Calculated properties

Ta2RuNiSi2 (R3m), neutral Ta vacancy (next to 1 Ni and 3 Ru), 24-atom cell, from the pure elements by r²SCAN+rVV10 → defect formation energy 3.1 eV
(100)-oriented AgMgBa surface (I4/mmm), d_slab = 7.1 Å by r2SCAN → surface energy 0.5 J/m²